Computed values

[scalar-relativistic MP2] Pd–Ta pair (neutral atoms, isolated), ΔE = E_pair − ΣE_atom, lowest electronic state identified (remark: not checked against measurements): interatomic potential energy U(r) at r = 0.4 Å = 7574.9 eV, interatomic potential energy U(r) at r = 0.45 Å = 5242.5 eV, interatomic potential energy U(r) at r = 0.5 Å = 3685.4 eV, interatomic potential energy U(r) at r = 0.6 Å = 1967.9 eV, interatomic potential energy U(r) at r = 0.7 Å = 1118.4 eV, interatomic potential energy U(r) at r = 0.8 Å = 647.8 eV
[HSE06 on r2SCAN geometries] amorphous multicomponent oxide with In, Ga and Zn cations in a mole ratio of 2:3:1, Ga atom (bonded to 4 O at 1.80 to 1.90 Å) (the lower in coupling of 2 such), pristine, quenched model 1 (remark: such values missed their lab check; a learned potential made the glass): C_Q (e²qQ/h) of ⁷¹Ga = -20.4 MHz
[CCSD(T) with measured sublimation enthalpies and rev-vdW-DF2's formation energy of the solid] reaction Ir(EtCp)(cod)(g) + 3/2 Al(CH3)2Cl(g) → IrAl(s) + 1/2 AlCl3(g) + cyclo[C(CCH2)CHCHCHCH](g) + 4 C2H4(g) + 1/4 C2H2(g) + 5/2 CH3(g), cod: 1,5-cyclooctadiene: heat of reaction at 298 K (ΔH) = 7.80 eV
[r2SCAN+rVV10] Si(001) 2×1 surface without co-adsorbates, reaction Ge2H5* → GeH2* + GeH3* (decomposition of an adsorbed fragment; the group's GeH3 moves to a surface Si atom that is bonded to its site, and its Ge atom bonds to a surface Si atom that is bonded to its site) at neighbouring atoms of two dimers in one row (Si-Ge2H5 and Si-H), 2.36 nm² surface cell (remark: not checked against measurements): reaction energy to the product, at the best site found = -1.09 eV
[RPBE//r2SCAN+rVV10] F-containing a-SiO₂ after O → 2 F exchange at 2.8 O/nm² (rearranged structure), reaction O(surface) + F2(g) → 2 F(surface) + 1/2 O2(g), 1.45 nm² surface cell (remark: not checked against measurements; one patch of a glass that a learned potential made): mean energy of reaction for building up this coverage from zero = -3.92 eV
[HSE06] beta-Si₃N₄, H-P pair (Hᵢ–P_Si), M_tot = 1 μ_B at q = +1, M_tot = 0 μ_B at q = 0 (remark: it has rearranged away from the named sites; one charge is never the lowest (negative U); such values missed their lab check): emission bandwidth at 0 K for electron capture by a center of charge +1 = 0.68 eV
[r2SCAN+rVV10] MoO₂Cl₂ on 4H-polytype SiC(0001) whose top Si atoms each carry one OH, molecular adsorption, coverage 1.02 nm⁻² (remark: an idealized termination): Bader net charge on the adsorbed molecule or its fragments = 0.00 e, vacuum level shift upon adsorption = -0.31 eV
[RPBE + Boltzmann transport with electron-phonon scattering] rock-salt LuBi (space group Fm-3m) (remark: the same calculation in r2SCAN missed its lab check on Hall coefficients for a constant mean free path; without dispersion, so weakly bound layers or chains may lie too far apart): ordinary Hall coefficient for ωcτ ≪ 1 at 295 K (RH < 0 for electrons) = 20.7 ×10⁻¹⁰ m³/C, phonon-limited Hall mobility μH at 295 K = 74 cm²/Vs
[ωB97M-V/SMD//B3LYP-D4] aqueous cleavage of the Hf-O bond of Hf(OH)3-OAl(OH)2(H2O) (a cluster model of doped or mixed HfO2) by HF2⁻, microsolvated by 3 extra waters, 1 mol/L etchant, metal binds the entering ligand first (remark: this method missed its lab check; the change with temperature is unreliable; the metal has fewer neighbors than in many solids, so may react far more easily than its film; the metal may hold too few waters; ωB97M-V's barriers on metals are below measured ones; forms with a further bridge, which can be much lower, were left out): ΔG‡ at 80 °C (maximum rise in G from the reactants or any prior minimum) = 61.7 kJ mol⁻¹, lg(k/s⁻¹) per bond from Eyring theory at 80 °C and c(etchant) = 1 mol/L = 3.7
[r2SCAN] O interstitial solute at the 70° (10 6̄ 4̄ 1)/(8 6̄ 2̄ 9̄) asymmetric GB in hcp-Ru, stability rank 41 (of 137 sites, from the most stable down) by ML interatomic potential, 0.99 solute atoms per nm² of area (remark: it moved off that site as it relaxed): d_min(O-Ru) = 2.02 Å, net atomic charge of the O solute from Bader analysis = -0.98 e, O solute Voronoi volume = 10.7 Å3
[B2GP-PLYP-D3(BJ)//ωB97X-D3(BJ)] e + GeH₂(AsH₃) → GeH(AsH₃)⁻ + H (gas-phase dissociative attachment, rearranged anion) (remark: not checked against measurements): thermochemical reaction threshold ΔE(0 K) = 0.27 eV
[CCSD(T) with measured sublimation enthalpies and rev-vdW-DF2's formation energy of the solid] reaction 3 Ir(C2H4)2Cp(g) + 5/2 Si2H6(g) → Ir3Si5(s) + 3 CpH(g) + 6 C2H4(g) + 6 H2(g): heat of reaction at 298 K (ΔH) = -5.82 eV
[r2SCAN+rVV10] alpha-SnO (space group P4/nmm), B dopant on a Sn site (BSn): nearest-neighbour B–O distance, charge state +1 = 1.38 Å, displacement of B from the lattice site in charge state +1 = 1.27 Å
[PBEsol] rocksalt MgO with 2 Mg replaced by Be in a supercell of 16 formula units, one quasi-random cell, stress-free, space group Cm, pseudocubic axes a ≤ b ≤ c, single domain at 0 K and fixed strain (remark: the same calculation in r2SCAN+rVV10 missed its lab check; r2SCAN+rVV10 misses the rise in permittivity seen in real (Be,Mg)O films): average static permittivity ⟨εs⟩ = 10.3, static κ along the a axis = 10.1, static dielectric tensor component εbb = 10.1, static dielectric constant along c = 10.9
[HSE06] monoclinic HfO₂ (space group P2₁/c), vacancy-vacancy pair (VO–VHf), charge -1, spin 1/2, on the O site with 3 Hf at a mean 2.08 Å, about C1 symmetry, nucleus: O with 3 Hf at 2.05 to 2.15 Å, 2.59 Å from the atom with the most spin (remark: this charge is never the stable one): ¹⁷O hyperfine coupling (Axx + Ayy + Azz)/3 = -11.7 MHz, axial component of the ¹⁷O hyperfine tensor, (A∥ − A_iso)/2 = -7.56 MHz, ¹⁷O quadrupole coupling constant = 1.16 MHz, asymmetry parameter η = 0.54, spin density integrated over the atom's Voronoi cell = 0.041 electrons, s-orbital spin population in the atom's PAW sphere = 0.002 electrons
[r2SCAN+rVV10] amorphous Al₂O₃ with 7.2 F/nm², ligand transfer F* + SiHCl(CH3)2 → Cl* + SiHF(CH3)2, which hands Cl to a top Al atom (originally bonded to 2 O and 2 F), 1.11 nm² surface cell (remark: one patch of a glass that a learned potential made; the surface is metastable, as it has a lower form): interatomic Cl-Al distance in the activated complex (bond made by the reaction) = 2.23 Å, interatomic Si-F distance in the activated complex (bond made by the reaction) = 1.91 Å, silicon-chlorine distance in the transition-state geometry, for the bond that breaks = 2.47 Å, fluorine-aluminum distance in the transition-state geometry, for the bond that breaks = 1.82 Å, lower bound on the barrier's imaginary frequency along the reaction coordinate at the transition state = 140 cm-1
[LAK on r2SCAN geometries] low-density a-InGaZnO₄ model with ρ = 5.53 g·cm⁻³, In atom (bonded to 5 O; 3.45 Å from the defect) at interstitial H (charge -1; as H on metal; nearest metals In at 1.8 Å, In at 2.1 Å, Zn at 2.9 Å, In at 3.4 Å and In at 3.5 Å) (remark: such values missed their lab check, which had only other elements; a learned potential made the glass; usually not the lowest form at this charge; the sign means little, as η is near 1): ¹¹⁵In C_Q = 229 MHz
[ωB97M-V/SMD//B3LYP-D4] fourth intermediate in the aqueous cleavage of the Si-N bond of Si(NH2)2(OH)-NHSiH3 (a cluster model of silicon nitride) by water (helped by H2SO4), 3 further explicit waters, etchant at 1 mol/L, its parts already together, associative path; at this point: adduct: WBI of the Si–N bond to the leaving group = 0.46, IAO net charge q(Si) of the central atom = 1.79 e, leaving N atom charge (IAO) = -0.94 e
[r2SCAN+rVV10] Hf(OtBu)4 adsorbed on bare β-Mo2N(001), molecular adsorption, coverage 0.69 nm⁻² (remark: this method missed its lab check; the surface is metastable, as it has a lower form): E_ads (negative for stable adsorption) = -4.57 eV
[BEEF-vdW on rescaled rev-vdW-DF2 geometries] one sulfur atom incorporated on the nickel sublattice of NiSi at 1.7 Å below the Ni/Si-terminated (111) face, sulfur atom shifts off its nominal site on relaxing, crystal axes b < a < c (remark: the same calculation in rev-vdW-DF2 missed its lab check on pure metals; a host atom moved far off its site; metastable, as the impurity lies lower away from the site): reaction energy for replacing one Ni with S, consuming H₂S(g) and forming H₂(g) and ferromagnetic Ni(s) = 1.59 eV, solute segregation energy (zero at the corresponding site 4.0 Å deep, negative where this site is more stable) = -1.50 eV
[binary-encounter-Bethe (BEB) theory on Hartree-Fock orbitals with an ωB97M-V threshold] gaseous GaCpMe, name: (cyclopentadienyl)(methyl)gallium (remark: not checked against measurements): total electron impact ionisation cross-section at 50 eV = 16.6 Å², total electron impact ionisation cross-section at 70 eV = 17.3 Å², total electron impact ionisation cross-section at 100 eV = 16.7 Å², total electron impact ionisation cross-section at 200 eV = 13.2 Å², total electron impact ionisation cross-section at 500 eV = 7.89 Å², total electron impact ionisation cross-section at 1000 eV = 4.86 Å²
[PBE0-D3(BJ)/SMD//B3LYP-D4] aqueous cleavage of the Si-O bond of C8H24O4Si4 (SMILES C[Si]1(C)O[Si](C)(C)O[Si:1](C)(C)[O:2][Si](C)(C)O1, between its mapped atoms) by OH⁻, 3 additional explicit water molecules, 1 M etchant, associative mechanism (remark: this method missed its lab check): complexation free energy at 25 °C (reactant complex minus separated reactants) = 35.2 kJ mol⁻¹, free energy of the Si–O bond-forming transition state TS1 relative to the isolated reactants at 25 °C = 81.6 kJ mol⁻¹, G_rel of the intermediate (adduct, 25 °C, separated reactants as reference) = 74.1 kJ mol⁻¹, ΔG of TS2 vs. separated reactants (Si–O cleavage, 25 °C) = 94.8 kJ mol⁻¹, Gibbs free energy of the product complex relative to the separated reactants at 25 °C = 15.8 kJ mol⁻¹
[ωB97X-D3(BJ)] gaseous NiPr2, name: diisopropylaminyl radical: shortest distance between bonded carbon and hydrogen atoms = 1.101 Å, largest carbon–hydrogen bond length = 1.110 Å, r_min(C–C bond) = 1.527 Å, longest C–C bond distance = 1.538 Å, C–N bond length = 1.449 Å
[B2GP-PLYP-D3(BJ)//ωB97X-D3(BJ)] the gas-phase dissociation RhCp(CO) → Rh(CO) + Cp (remark: not checked against measurements; a ground state's spin is unsure): bond dissociation energy D_0 = 3.18 eV